| formula | space group | functional | shear modulus μ [GPa] | Young modulus [GPa] | measured |
|---|---|---|---|---|---|
| hexagonal TiWN2 | P-6m2, No. 187 | r2SCAN | 242 | 585 | - |
| K3V2O6 | I4/mmm | r2SCAN+U | 38 | 97 | - |
| Co2FeNb3Te6 | P31m | r2SCAN+rVV10 | 22 | 58 | - |
| tetragonal Sc2Ir5GaB2 | P4/mbm, No. 127 | r2SCAN | 123 | 316 | - |
| orthorhombic Hf4PtAu2Si | Amm2, No. 38 | r2SCAN | 59 | 156 | - |
| Fe2O3 | P-1 | r2SCAN+U | 67 | 178 | Fe2O3 (hematite, R-3c): Young's modulus 275 GPa; Fe2O3 (trigonal, R-3c): shear modulus 93 GPa (polycrystal, 293 K, isotropic average from single-crystal data) |
| tetragonal Fe2Ti3N3 | I4/mmm, No. 139 | r2SCAN | 152 | 376 | - |
| rhombohedral Zn7Fe2O10 | R3m, No. 160 | r2SCAN+U | 48 | 131 | - |
| Cs2PtF6 | P-3m1 | r2SCAN | 12 | 31 | - |
| tetragonal MgMn2ZnGe2 | P4mm, No. 99 | r2SCAN | 36 | 93 | - |
| cubic Fe3WO6 | Ia-3, No. 206 | r2SCAN+U | 66 | 179 | - |
| cubic MgMn3Ni4 | Im-3m, No. 229 | r2SCAN | 83 | 209 | - |
| monoclinic Li4SrLa15Co4O32 | C2, No. 5 | r2SCAN+U | 81 | 204 | - |
| Cu9Mg8Fe3Sb4O27 | P1 | r2SCAN+U | 53 | 141 | - |
| rhombohedral ZnMnO2 | R-3m, No. 166 | r2SCAN+U | 66 | 176 | - |
| orthorhombic GdCoAl2 | Cmcm, No. 63 | r2SCAN | 54 | 135 | - |